Computed values

LAK on r2SCAN geometries run on amorphous In-Ga oxide (In:Ga = 3:1), Ga atom (bonded to 4 O at 1.83 to 1.87 Å), defect-free, quenched sample 1 (remark: such values missed their lab check; a learned potential made the glass) finished: ⁷¹Ga quadrupole coupling C_Q (eQV_zz/h) = 23.5 MHz